First-principles data

Ti3Rh2Pt in P4/mmm / rev-vdW-DF2 / average DOS within approximately ±0.2 eV of the Fermi level: 1.165 states/eV per atom
tetragonal BaCuAlSi2 in I-4m2, [001] axis strained uniaxially by +0.8% / DFT-LDA / average DOS within approximately ±0.2 eV of the Fermi level: 0.247 states/eV per atom / energy relative to the unstrained structure: 0.533 meV atom⁻¹ / uniaxial stress (tension positive): 0.792 GPa
Mg3InN3 in P4/mmm / TASK / average DOS within approximately ±0.2 eV of the Fermi level: 0.356 states/eV per atom
hexagonal LaRh3Al2 in P6/mmm, with the lattice vectors of LaAg3Al2 / GAM (remark: doubtful) / average DOS within approximately ±0.2 eV of the Fermi level: 0.942 states/eV per atom
tetragonal BaAuZnGe2 in I4mm / DFT (PBEsol) / average DOS within approximately ±0.2 eV of the Fermi level: 0.324 states/eV per atom / G_VRH: 33.89 GPa / aggregate Young's modulus Y (VRH): 87.50 GPa / single-crystal elastic constant C11: 119.5 GPa / single-crystal elastic constant C12: 37.11 GPa / single-crystal elastic constant C13: 52.69 GPa
tetragonal YZnGa2 in P4/mmm / r2SCAN+SOC / average DOS within approximately ±0.2 eV of the Fermi level: 0.270 states/eV per atom / mean Fermi velocity ⟨v_F⟩: 9.141 10⁵ m/s
orthorhombic ZrTa2C in Cmmm / vdW-DF-cx / average DOS within approximately ±0.2 eV of the Fermi level: 0.541 states/eV per atom / mean Fermi velocity ⟨v_F⟩: 3.698 10⁵ m/s
tetragonal Sc2CuIn in P4/mmm, with the lattice vectors of Sc2AuIn / DFT (r2SCAN) / average DOS within approximately ±0.2 eV of the Fermi level: 0.716 states/eV per atom / mean Fermi velocity ⟨v_F⟩: 3.695 10⁵ m/s / direction-averaged Drude plasma frequency: 4.011 eV / intraband plasma frequency ω_p (E ∥ ab): 4.181 eV / free-carrier plasma energy in the c direction: 3.647 eV / direction-averaged ρλ: 13.87 10⁻¹⁶ Ω m²